According to PBEsol on HSE06 geometries, Fe on Ga's site next to Mg on Ga's site in wurtzite GaN in P63mc (charge -1, spin 5/2, about Cs symmetry, nucleus: Ga with 4 N at 1.94 to 1.95 Å, 3.19 Å from the atom with the most spin, mean of 2 alike) has an e²qQ/h for ⁶⁹Ga of 1.95 MHz and a Voronoi spin population of the atom of 0.013 electrons.